First-principles data

In4AlAs3Sb2 (space group R3m) by optB86b-vdW => electronic DOS in a window of about ±0.4 eV centered on the Fermi energy 0.064 states/eV per atom
elpasolite-type F6FeK2Li, O substitutional on F, 1/24 substitution by r²SCAN+rVV10 => net magnetic moment of the simulation cell (spin only) 19 μ_B, highest spin magnetic moment among all atomic sites 4.156 μ_B
Mn2Pd5Sb (space group Pbam) by DFT-HSE06 => electronic DOS in a window of about ±0.4 eV centered on the Fermi energy 0.282 states/eV per atom, highest spin magnetic moment among all atomic sites 4.477 μ_B
Sc2Te3 (space group Fddd), (001) surface, 18.2 Å film by DFT-HSE06 => E_vac − E_VBM 5.22 eV
Ga3N2P (space group P3m1) by DFT-PBEsol => electronic DOS in a window of about ±0.2 eV centered on the Fermi energy 0.068 states/eV per atom
CaGe2IrMn(100) (space group I-4m2), 8.0 Å thick film by rVV10 => magnetization M 0.61 μ_B/atom
As3GaIr4La2 (space group P-4m2), neutral Ir-site vacancy (site 3 of 3), 30-atom simulation cell by DFT-HSE06 => electronic DOS in a window of about ±0.4 eV centered on the Fermi energy 0.375 states/eV per atom
C2V3 (space group Cmcm) by DFT-r2SCAN => ρ 6.035 g/cc, average nearest-neighbor distance 2.000 Å, a-axis length 2.923 Å, lattice parameter b 9.390 Å, cell length c 7.091 Å, average distance between V and its 4 nearest neighbours 2.089 Å